Relaxed structures from a DFT study of S on Si's site next to interstitial O in Si (Fd-3m)

They can include metastable forms and reference structures, such as a clean host or a free molecule. Learned potentials proposed many of the starting structures, and made any amorphous part.

A periodic cell (OSSi255, charge +2), relaxed in DD-r2SCAN (8.5% exact exchange):
257
Lattice="-10.8755 10.8755 10.8755 10.8755 -10.8755 10.8755 10.8755 10.8755 -10.8755" pbc="T T T"
Si 10.875 10.872 -10.863
Si 9.513 9.512 -9.509
Si 10.871 8.153 -8.153
Si 8.156 10.874 -8.152
Si 6.797 9.516 -6.794
Si 12.232 9.516 -6.796
Si 5.439 5.444 -5.435
Si 8.157 8.157 -5.437
Si 13.592 8.154 -5.441
Si 5.439 10.875 -5.436
Si 9.515 4.08 -4.077
Si 6.801 6.801 -4.075
Si 12.234 6.793 -4.085
Si 4.083 9.519 -4.073
Si 9.517 9.516 -4.08
Si 6.796 12.236 -4.078
Si 4.088 4.123 -4.035
Si 13.59 5.388 -2.77
Si 5.442 2.721 -2.717
Si 10.871 2.725 -2.712
Si 8.158 5.439 -2.718
Si 2.716 5.464 -2.695
Si 5.443 8.158 -2.712
Si 10.879 8.159 -2.722
Si 2.72 10.877 -2.719
Si 8.158 10.875 -2.72
Si 5.437 13.597 -2.722
Si 2.727 16.321 -2.726
Si 14.993 6.705 -1.454
Si 9.515 1.361 -1.359
Si 1.368 4.078 -1.355
Si 6.802 4.081 -1.357
Si 12.238 4.086 -1.352
Si 17.687 4.052 -1.374
Si 9.521 6.803 -1.36
Si 1.361 9.521 -1.358
Si 6.804 9.523 -1.353
Si 4.076 12.24 -1.364
Si 4.074 17.674 -1.356
Si 20.391 1.35 -1.346
Si 4.088 1.369 -1.349
Si 4.082 6.813 -1.343
Si 1.359 20.389 -1.342
Si 13.645 8.055 -0.136
Si 5.44 0.002 0.005
Si 16.308 0.002 0.005
Si 2.722 2.719 0.008
Si 8.159 2.722 0
Si 13.591 2.714 -0.001
Si 19.036 2.708 0.006
Si 0.006 5.431 0.002
Si 5.438 5.437 0.001
Si 16.334 5.404 -0.021
Si 10.872 5.459 0.014
Si 8.16 8.147 0.007
Si 2.716 8.163 0.006
Si 0.001 10.878 -0.001
Si 5.433 10.877 -0.002
Si 2.718 13.601 -0.007
Si -0.003 16.311 0.005
Si 14.966 4.065 1.347
Si 6.786 12.245 1.35
Si 4.079 -1.356 1.363
Si 9.51 -1.356 1.354
Si 14.952 -1.361 1.361
Si 1.372 1.349 1.364
Si 6.801 1.365 1.362
Si 12.234 1.356 1.359
Si 17.673 1.355 1.363
Si -1.327 4.044 1.357
Si 4.081 4.082 1.364
Si 9.523 4.08 1.362
Si 1.362 6.796 1.361
Si 6.794 6.799 1.363
Si 12.301 6.815 1.35
Si -1.351 9.511 1.356
Si 4.075 9.519 1.359
Si 9.505 9.554 1.361
Si 1.358 12.24 1.354
Si 4.073 14.957 1.356
Si 1.355 17.671 1.364
Si 5.431 -2.712 2.722
Si 10.874 -2.712 2.714
Si 16.314 -2.716 2.72
Si 2.725 -0.003 2.724
Si 8.156 0.002 2.718
Si 13.595 0 2.718
Si 0.019 2.7 2.725
Si 5.445 2.726 2.719
Si 10.874 2.714 2.718
Si 16.314 2.714 2.722
Si -2.668 5.388 2.723
Si 2.718 5.437 2.721
Si 8.164 5.445 2.71
Si 13.601 5.416 2.712
Si 10.838 8.132 2.678
Si 0.003 8.154 2.72
Si 5.428 8.153 2.717
Si -2.707 10.875 2.714
Si 2.713 10.873 2.712
Si 8.128 10.882 2.724
Si -0.001 13.595 2.716
Si 5.43 13.595 2.716
Si 2.717 16.312 2.719
Si 9.512 -4.066 4.072
Si 14.957 -4.071 4.082
Si 6.796 -1.355 4.076
Si 12.238 -1.358 4.075
Si -1.364 1.363 4.08
Si 4.083 1.364 4.08
Si 9.514 1.358 4.08
Si 14.954 1.356 4.079
Si 1.362 4.077 4.08
Si 6.804 4.086 4.086
Si 12.238 4.067 4.075
Si -1.354 6.793 4.078
Si 4.074 6.795 4.082
Si 9.519 6.798 4.109
Si 1.358 9.516 4.081
Si 6.78 9.513 4.079
Si -1.355 12.235 4.078
Si 4.073 12.225 4.066
Si 9.484 12.257 4.062
Si 1.357 14.952 4.076
Si 6.792 14.953 4.069
Si -1.367 17.666 4.079
Si 4.077 17.671 4.076
S 12.102 9.587 4.211
Si 10.865 -5.412 5.448
Si 8.16 -2.712 5.43
Si 13.599 -2.712 5.439
Si -0.003 0.002 5.437
Si 5.439 0.002 5.436
Si 10.882 0.001 5.431
Si -2.726 2.725 5.442
Si 2.721 2.72 5.438
Si 8.153 2.716 5.441
Si 13.595 2.714 5.439
Si 0.003 5.436 5.441
Si 5.433 5.436 5.441
Si 10.877 5.417 5.436
Si -2.716 8.159 5.434
Si 2.715 8.153 5.441
Si 8.134 8.157 5.44
Si -5.428 10.866 5.43
Si 0 10.877 5.44
Si 5.425 10.871 5.437
Si -2.717 13.592 5.435
Si 2.713 13.576 5.419
Si -0.004 16.311 5.434
Si 5.436 16.307 5.432
Si 10.768 10.948 5.545
Si 8.14 13.602 5.458
Si 9.516 -6.79 6.797
Si 6.81 -4.087 6.777
Si 12.241 -4.066 6.801
Si 4.082 -1.364 6.789
Si 9.527 -1.359 6.786
Si 1.36 1.36 6.793
Si 6.792 1.357 6.803
Si 12.233 1.358 6.799
Si -1.361 4.08 6.798
Si 4.076 4.074 6.803
Si 9.508 4.071 6.805
Si 14.951 4.08 6.79
Si -4.078 6.803 6.792
Si 1.359 6.791 6.805
Si 6.788 6.789 6.806
Si 12.204 6.798 6.794
Si -1.358 9.516 6.795
Si 4.071 9.512 6.8
Si 9.474 9.487 6.839
Si -6.799 9.553 6.808
Si -4.074 12.235 6.795
Si 1.357 12.238 6.801
Si 6.784 12.225 6.798
Si 4.08 14.92 6.764
Si 5.452 -2.731 8.128
Si 2.723 -0.001 8.145
Si 8.173 -0.002 8.14
Si 10.855 -8.149 8.173
Si 8.157 -5.438 8.156
Si 10.883 -2.712 8.153
Si 0.002 2.717 8.155
Si 5.431 2.716 8.166
Si 10.872 2.716 8.16
Si -2.72 5.439 8.155
Si 2.718 5.429 8.166
Si 8.152 5.434 8.161
Si -5.445 8.147 8.153
Si -0.001 8.157 8.156
Si 5.431 8.156 8.16
Si 10.873 8.157 8.179
Si -8.162 10.882 8.185
Si -2.718 10.875 8.155
Si 2.714 10.874 8.157
Si 8.136 10.885 8.177
Si 5.431 13.584 8.152
Si 9.536 -4.087 9.503
Si 1.384 -1.369 9.505
Si 6.83 -1.384 9.483
Si 4.072 1.344 9.523
Si -1.358 1.36 9.511
Si 9.51 1.357 9.521
Si -4.081 4.081 9.511
Si 1.355 4.067 9.528
Si 6.791 4.074 9.522
Si 12.227 4.086 9.509
Si -1.363 6.801 9.512
Si 4.074 6.794 9.52
Si 9.507 6.789 9.525
Si -4.086 9.523 9.509
Si 1.356 9.516 9.516
Si 6.786 9.509 9.527
Si 4.074 12.23 9.516
Si 5.481 -0.015 10.832
Si 8.185 -2.731 10.861
Si 0.008 -0.01 10.866
Si -2.721 2.721 10.871
Si 2.723 2.709 10.901
Si 8.147 2.716 10.882
Si -5.439 5.437 10.875
Si -0.003 5.444 10.874
Si 5.435 5.438 10.878
Si -8.155 8.153 10.885
Si -2.726 8.158 10.87
Si 2.718 8.159 10.874
Si 8.153 8.156 10.882
Si -0.002 10.875 10.873
Si 4.282 -1.622 12.031
Si 6.891 -4.171 12.196
Si 6.79 1.344 12.241
Si 1.236 1.441 12.25
Si -1.403 4.123 12.225
Si 4.069 4.088 12.244
Si 9.51 4.074 12.237
Si -4.095 6.813 12.231
Si 1.355 6.805 12.232
Si 6.793 6.794 12.239
O 3.213 -0.98 13.099
Si 5.573 -2.82 13.544
Si 5.412 2.71 13.59
Si -0.065 2.804 13.618
Si 8.147 5.429 13.595
Si -2.743 5.464 13.597
Si 2.716 5.454 13.597
Si 2.503 0.255 13.81
Si 4.087 -4.061 14.888
Si 6.808 -1.369 14.929
Si 6.789 -6.79 14.95
Si 1.347 4.117 14.966
Si 6.785 4.067 14.958
Si 4.063 1.441 15.077
Si 5.423 -5.417 16.316
Si 2.76 -2.743 16.35
Si 2.695 2.804 16.377
Si 1.376 1.382 17.705

A periodic cell (OSSi255, charge +1, net moment 1 μB), relaxed in DD-r2SCAN (8.5% exact exchange):
257
Lattice="-10.8755 10.8755 10.8755 10.8755 -10.8755 10.8755 10.8755 10.8755 -10.8755" pbc="T T T"
Si 8.158 10.872 -8.156
Si 14.943 6.804 -6.802
Si 6.797 9.516 -6.796
Si 12.235 9.513 -6.799
Si 6.822 14.926 -6.795
Si 5.437 5.442 -5.435
Si 16.295 5.447 -5.442
Si 8.156 8.156 -5.438
Si 13.589 8.157 -5.439
Si 5.438 10.875 -5.439
Si 8.173 13.576 -5.434
Si 9.511 4.079 -4.077
Si 6.8 6.8 -4.075
Si 12.232 6.793 -4.082
Si 4.079 9.52 -4.077
Si 9.518 9.514 -4.08
Si 6.798 12.232 -4.079
Si 4.081 14.951 -4.079
Si 4.083 4.117 -4.041
Si 13.587 5.39 -2.765
Si 10.871 2.731 -2.706
Si 8.159 5.44 -2.714
Si 2.716 5.461 -2.697
Si 5.435 8.158 -2.719
Si 10.878 8.159 -2.718
Si 8.155 10.873 -2.723
Si 5.438 13.592 -2.721
Si 2.723 16.289 -2.697
Si 9.512 1.364 -1.36
Si 14.948 1.357 -1.358
Si 1.365 4.073 -1.362
Si 6.799 4.079 -1.359
Si 17.684 4.055 -1.372
Si 14.987 6.708 -1.447
Si 9.521 6.805 -1.353
Si 1.358 9.521 -1.359
Si 6.791 9.522 -1.363
Si 4.073 12.237 -1.362
Si 4.078 17.67 -1.357
Si 1.361 20.387 -1.355
Si 12.234 4.095 -1.341
Si 4.08 6.811 -1.345
Si 1.356 14.937 -1.343
Si 13.639 8.057 -0.127
Si 5.441 0.002 0
Si 10.873 0.003 -0.001
Si 16.31 0.001 0.001
Si 2.724 2.714 -0.001
Si 8.161 2.728 0.003
Si 13.592 2.718 0.002
Si 19.037 2.707 0.003
Si 0.006 5.429 -0.003
Si 5.439 5.438 0.001
Si 16.331 5.406 -0.016
Si 10.881 5.476 0.034
Si 2.714 8.162 0.005
Si 8.145 8.156 -0.007
Si 5.427 10.876 -0.005
Si 2.715 13.584 0.01
Si 0.003 21.744 0.004
Si 9.477 9.564 1.336
Si 6.774 12.251 1.345
Si 4.078 -1.355 1.357
Si 9.521 -1.354 1.365
Si 14.953 -1.359 1.36
Si 1.372 1.348 1.358
Si 6.799 1.367 1.359
Si 12.232 1.36 1.36
Si 17.672 1.355 1.361
Si -1.327 4.045 1.355
Si 4.08 4.079 1.36
Si 9.525 4.088 1.365
Si 14.96 4.071 1.354
Si 1.36 6.795 1.359
Si 6.797 6.8 1.363
Si 12.292 6.847 1.382
Si -1.356 9.512 1.357
Si 4.073 9.517 1.36
Si 1.355 12.229 1.366
Si 4.069 14.958 1.357
Si 1.353 17.672 1.358
Si -1.361 20.388 1.361
Si 5.429 -2.708 2.72
Si 10.879 -2.712 2.721
Si 16.315 -2.717 2.717
Si 2.726 -0.002 2.721
Si 8.156 0.005 2.718
Si 13.595 0.002 2.717
Si 0.02 2.698 2.721
Si 5.448 2.731 2.72
Si 10.877 2.72 2.722
Si 16.317 2.714 2.722
Si -2.67 5.385 2.722
Si 2.719 5.436 2.718
Si 13.61 5.432 2.724
Si 8.178 5.461 2.719
Si 0 8.154 2.72
Si 5.429 8.154 2.717
Si 10.826 8.213 2.679
Si -2.714 10.872 2.718
Si 2.712 10.866 2.719
Si 8.116 10.897 2.715
Si -0.005 13.595 2.717
Si 5.422 13.601 2.717
Si 2.711 16.316 2.718
Si -0.006 19.027 2.72
Si 9.511 -4.064 4.074
Si 14.957 -4.072 4.081
Si 6.794 -1.352 4.076
Si 12.239 -1.356 4.079
Si -1.349 1.347 4.078
Si 4.085 1.367 4.078
Si 9.514 1.363 4.08
Si 14.953 1.359 4.079
Si 1.362 4.077 4.078
Si 6.811 4.094 4.083
Si 12.241 4.077 4.077
Si -1.357 6.793 4.077
Si 4.074 6.795 4.08
Si 9.54 6.826 4.104
Si 1.355 9.514 4.084
Si 6.781 9.518 4.076
S 11.955 9.736 4.089
Si -1.36 12.236 4.079
Si 4.071 12.226 4.068
Si 9.432 12.308 4.058
Si 1.354 14.954 4.076
Si 6.769 14.977 4.07
Si -1.37 17.665 4.077
Si 10.863 -5.413 5.447
Si 8.157 -2.71 5.432
Si 13.598 -2.713 5.438
Si 0.005 -0.007 5.438
Si 5.438 0.005 5.437
Si 10.878 0.003 5.433
Si 2.722 2.721 5.437
Si 8.156 2.721 5.442
Si 13.596 2.717 5.441
Si -5.408 5.411 5.439
Si 0.002 5.437 5.438
Si 5.435 5.438 5.44
Si 10.889 5.435 5.442
Si -2.72 8.157 5.437
Si 2.715 8.154 5.44
Si 8.138 8.163 5.439
Si -0.003 10.879 5.442
Si 5.425 10.874 5.437
Si -2.724 13.59 5.438
Si 2.71 13.578 5.42
Si -0.007 16.312 5.436
Si 10.719 10.991 5.487
Si 8.106 13.635 5.454
Si 9.511 -6.789 6.797
Si 6.805 -4.082 6.781
Si 12.239 -4.067 6.8
Si 4.08 -1.362 6.791
Si 9.522 -1.357 6.79
Si 1.361 1.36 6.793
Si 6.793 1.36 6.803
Si 12.23 1.362 6.798
Si -1.358 4.078 6.795
Si 4.077 4.076 6.801
Si 9.515 4.08 6.799
Si -4.076 6.796 6.797
Si 1.357 6.796 6.799
Si 6.791 6.793 6.802
Si 12.246 6.764 6.821
Si -6.77 9.509 6.829
Si -1.362 9.518 6.796
Si 4.071 9.514 6.799
Si 9.49 9.499 6.818
Si -4.086 12.227 6.787
Si 1.355 12.242 6.804
Si 6.783 12.23 6.797
Si 4.076 14.923 6.767
Si 5.448 -2.729 8.134
Si 2.723 0.001 8.148
Si 8.165 -0.003 8.147
Si 10.858 -8.159 8.161
Si 8.155 -5.436 8.157
Si 10.88 -2.712 8.153
Si 13.591 0.003 8.155
Si 0.004 2.721 8.151
Si 5.431 2.717 8.167
Si 10.871 2.718 8.162
Si -2.716 5.439 8.155
Si 2.718 5.439 8.157
Si 8.155 5.436 8.158
Si -5.416 8.152 8.18
Si -0.002 8.16 8.154
Si 5.433 8.157 8.158
Si 10.889 8.153 8.154
Si -8.159 10.865 8.157
Si -2.722 10.876 8.156
Si 2.714 10.876 8.157
Si 8.145 10.881 8.166
Si -5.437 13.593 8.155
Si 5.429 13.585 8.154
Si 9.533 -4.085 9.505
Si 1.38 -1.365 9.51
Si 6.819 -1.381 9.494
Si 4.071 1.347 9.526
Si -1.363 1.364 9.503
Si 9.506 1.358 9.521
Si -4.082 4.082 9.51
Si 1.356 4.081 9.514
Si 6.792 4.077 9.52
Si -1.361 6.804 9.513
Si 4.075 6.797 9.518
Si 9.517 6.796 9.512
Si -4.063 9.518 9.531
Si 1.356 9.518 9.516
Si 6.791 9.512 9.521
Si -6.796 12.234 9.512
Si 9.516 12.225 9.524
Si 5.466 -0.017 10.849
Si 8.18 -2.733 10.865
Si -0.001 0.002 10.859
Si 10.873 0.002 10.875
Si -2.724 2.723 10.869
Si 2.718 2.73 10.881
Si 8.142 2.715 10.884
Si -5.44 5.438 10.878
Si -0.002 5.449 10.871
Si 5.435 5.438 10.877
Si 10.872 5.434 10.876
Si -8.155 8.153 10.879
Si -2.709 8.16 10.886
Si 2.718 8.161 10.874
Si 8.158 8.154 10.874
Si 4.258 -1.619 12.059
Si 6.884 -4.165 12.203
Si 6.784 1.345 12.245
Si 1.239 1.469 12.217
Si -1.407 4.131 12.221
Si 4.069 4.086 12.242
Si 9.508 4.076 12.235
Si -4.094 6.816 12.232
Si 1.357 6.806 12.233
Si 6.795 6.795 12.235
O 3.164 -0.993 13.103
Si 5.561 -2.827 13.56
Si 5.396 2.697 13.598
Si -0.072 2.809 13.608
Si 8.141 5.426 13.595
Si -2.747 5.469 13.597
Si 2.715 5.452 13.597
Si 2.433 0.256 13.784
Si 4.142 -4.119 14.927
Si 6.8 -1.369 14.935
Si 1.343 4.116 14.963
Si 6.777 4.06 14.956
Si 4.027 1.415 15.059
Si 5.423 -0.021 16.306
Si 2.69 2.796 16.372
Si 2.903 -2.895 16.457
Si 1.361 1.365 17.68

A periodic cell (OSSi255), relaxed in DD-r2SCAN (8.5% exact exchange):
257
Lattice="-10.8755 10.8755 10.8755 10.8755 -10.8755 10.8755 10.8755 10.8755 -10.8755" pbc="T T T"
Si 9.526 9.52 -9.518
Si 10.889 8.158 -8.159
Si 8.165 10.88 -8.16
Si 9.528 6.809 -6.793
Si 6.802 9.532 -6.792
Si 6.805 14.942 -6.793
Si 5.435 5.447 -5.436
Si 10.903 5.468 -5.433
Si 8.163 8.168 -5.44
Si 5.437 10.877 -5.433
Si 5.44 16.302 -5.439
Si 9.534 4.098 -4.084
Si 14.96 4.086 -4.077
Si 6.799 6.81 -4.086
Si 12.274 6.837 -4.072
Si 9.524 9.519 -4.076
Si 6.803 12.227 -4.08
Si 16.315 2.725 -2.715
Si 8.157 5.448 -2.733
Si 13.602 5.444 -2.714
Si 5.437 8.161 -2.721
Si 10.871 8.158 -2.708
Si 8.162 10.874 -2.714
Si 5.437 13.58 -2.73
Si 14.956 1.361 -1.359
Si 6.796 4.09 -1.387
Si 12.238 4.081 -1.361
Si 4.072 6.801 -1.369
Si 9.512 6.792 -1.36
Si 6.798 9.514 -1.357
Si 4.076 12.232 -1.359
Si 6.802 14.935 -1.385
Si 4.075 17.655 -1.395
Si 14.939 6.781 -1.314
Si 12.154 9.499 -1.267
Si 8.176 2.736 -0.057
Si 2.701 19.012 -0.057
Si 16.315 0 0
Si 2.719 2.718 -0.016
Si 13.596 2.72 0
Si 0 5.437 -0.001
Si 5.435 5.438 -0.016
Si 10.877 5.438 0
Si 16.314 5.427 0.027
Si 2.71 8.153 -0.005
Si 8.153 8.152 0.005
Si 13.579 8.153 0.034
Si 0.01 10.874 0.027
Si 5.437 10.873 0
Si 2.717 13.593 0
Si -0.001 16.311 0
Si 5.433 16.287 -0.044
Si 10.828 10.884 0.06
Si 1.36 1.36 1.34
Si 6.834 1.382 1.287
Si 4.077 4.078 1.34
Si 9.514 4.074 1.346
Si 1.363 17.675 1.346
Si 12.232 1.357 1.352
Si 17.677 1.362 1.355
Si -1.348 4.072 1.363
Si 14.951 4.067 1.375
Si 1.365 6.786 1.363
Si 6.792 6.786 1.358
Si 12.227 6.786 1.38
Si -1.351 9.511 1.382
Si 4.075 9.511 1.355
Si 9.484 9.51 1.395
Si 1.37 12.237 1.375
Si 6.798 12.236 1.355
Si -1.349 14.961 1.38
Si 4.08 14.956 1.352
Si 8.228 0.018 2.6
Si 10.864 -2.713 2.711
Si 16.311 -2.697 2.738
Si 2.717 -0.032 2.657
Si 13.589 -0.003 2.712
Si 0.021 2.712 2.72
Si 5.469 2.72 2.657
Si 10.867 2.716 2.713
Si 16.316 2.709 2.725
Si -2.707 5.425 2.728
Si 2.725 5.416 2.72
Si 8.154 5.423 2.717
Si 13.588 5.427 2.733
Si 0.012 8.144 2.728
Si 5.432 8.148 2.715
Si 10.865 8.15 2.733
Si -2.714 10.875 2.733
Si 2.728 10.872 2.725
Si 8.134 10.877 2.738
Si 0.01 13.6 2.733
Si 5.44 13.599 2.712
Si -2.713 16.323 2.733
Si 2.721 16.321 2.713
Si 6.657 -1.22 3.787
Si 4.309 1.128 3.931
O 5.501 -0.064 3.993
Si 14.948 -4.066 4.087
Si 9.414 -3.977 4.076
Si 12.226 -1.358 4.073
Si 1.375 -1.348 4.069
Si 9.51 1.342 4.061
Si -1.343 1.354 4.076
Si 14.95 1.35 4.077
Si 1.442 3.995 4.093
Si 6.785 4.063 4.069
Si 12.223 4.067 4.082
Si -1.327 6.765 4.086
Si 4.083 6.78 4.076
Si 9.504 6.785 4.082
Si 14.951 6.788 4.086
Si -4.072 9.51 4.086
Si 1.371 9.508 4.083
Si 6.781 9.511 4.084
Si 12.226 9.512 4.087
Si -1.351 12.237 4.086
Si 4.087 12.238 4.077
Si 9.503 12.24 4.087
Si -4.075 14.962 4.087
Si 1.371 14.965 4.082
Si 5.438 -5.428 5.435
Si 10.808 -5.371 5.428
Si 2.777 -2.671 5.425
Si 13.584 -2.71 5.441
Si 7.982 -2.545 5.39
Si 0.017 -0.002 5.443
Si 10.865 -0.001 5.435
Si 2.881 2.556 5.377
Si -2.706 2.707 5.438
Si 8.108 2.66 5.425
Si 13.586 2.706 5.433
Si 0.052 5.385 5.428
Si 5.439 5.42 5.443
Si 10.845 5.409 5.442
Si -2.7 8.137 5.432
Si 2.73 8.143 5.438
Si 13.583 8.144 5.44
Si 8.145 8.15 5.436
Si 0.011 10.872 5.436
Si 5.436 10.876 5.442
Si 10.866 10.878 5.44
Si -2.707 13.605 5.44
Si 2.731 13.602 5.433
S 4.928 0.509 6.516
Si 9.502 -6.777 6.794
Si 14.945 -6.789 6.792
Si 12.214 -4.065 6.794
Si 6.785 -4.041 6.778
Si 14.949 -1.356 6.799
Si 9.478 -1.348 6.778
Si 1.412 1.333 6.79
Si 12.227 1.353 6.799
Si 4.104 4.025 6.79
Si 9.476 4.038 6.804
Si -1.334 4.058 6.792
Si 14.951 4.063 6.786
Si -4.068 6.785 6.788
Si 1.379 6.771 6.792
Si 6.793 6.789 6.8
Si 12.215 6.778 6.791
Si -1.348 9.506 6.789
Si 4.085 9.509 6.796
Si 9.503 9.514 6.79
Si -4.073 12.239 6.79
Si 1.374 12.237 6.786
Si 6.793 12.239 6.799
Si 4.011 -1.407 7.022
Si 6.844 1.426 7.022
Si 10.867 -8.144 8.147
Si 8.146 -5.41 8.145
Si 13.581 -5.43 8.147
Si 10.847 -2.709 8.145
Si 0.035 2.699 8.145
Si -2.704 5.421 8.14
Si 2.738 5.402 8.145
Si 13.587 5.42 8.138
Si -5.434 8.148 8.139
Si 0.016 8.141 8.14
Si 10.865 8.155 8.143
Si -2.711 10.871 8.139
Si 2.733 10.876 8.145
Si -5.442 13.597 8.143
Si 0.017 13.601 8.138
Si 5.463 -2.759 8.233
Si 8.196 -0.026 8.233
Si 13.587 -0.002 8.161
Si 10.868 2.711 8.162
Si 8.154 5.441 8.167
Si 5.439 8.151 8.162
Si 8.152 10.876 8.154
Si 2.629 -0.017 8.296
Si 5.454 2.808 8.296
Si 6.795 -6.781 9.513
Si 12.231 -6.794 9.509
Si 9.511 -4.073 9.52
Si 12.218 -1.358 9.513
Si -1.349 1.36 9.515
Si 1.37 4.067 9.521
Si 12.231 4.075 9.514
Si -1.348 6.785 9.495
Si 4.077 6.786 9.515
Si 9.52 6.8 9.515
Si -4.075 9.512 9.494
Si 1.377 9.511 9.491
Si 6.798 9.515 9.518
Si 12.222 9.517 9.488
Si -6.796 12.233 9.502
Si -1.342 12.238 9.481
Si 6.799 -1.362 9.572
Si 4.066 1.371 9.569
Si 9.532 1.373 9.561
Si 6.814 4.159 9.608
Si -2.709 8.146 10.839
Si 0.026 10.88 10.832
Si 8.159 -8.148 10.87
Si 8.164 -2.727 10.906
Si 5.429 0.008 10.911
Si -2.715 2.721 10.87
Si 2.711 2.726 10.919
Si 8.159 2.734 10.91
Si 0.004 5.433 10.869
Si 5.429 5.485 10.936
Si 2.716 8.152 10.87
Si 8.161 8.159 10.88
Si -5.433 10.87 10.854
Si -1.359 4.084 12.236
Si -4.064 6.753 12.167
Si 1.353 6.796 12.236
Si -6.821 9.479 12.162
Si -1.316 9.501 12.167
Si 4.076 9.514 12.231
Si 6.802 -4.088 12.257
Si 4.072 -1.362 12.258
Si 1.345 1.365 12.265
Si 6.799 1.365 12.258
Si 4.072 4.092 12.265
Si 6.803 6.829 12.27
Si -5.456 8.085 13.475
Si 5.437 -2.725 13.608
Si 2.711 0.001 13.611
Si -0.014 2.73 13.61
Si 5.436 2.726 13.611
Si -2.726 5.449 13.586
Si 2.708 5.451 13.61
Si -4.081 4.087 14.949
Si -6.78 6.803 14.937
Si 4.065 1.373 14.963
Si 1.316 4.121 14.964
Si 5.435 0.003 16.312
Si -2.728 2.728 16.317
Si 2.692 2.745 16.311
Si 4.074 -1.365 17.666
Si 1.35 1.368 17.668
Si 2.716 0.003 19.019
Si -1.364 1.365 20.382
Si -0.001 0.002 21.735
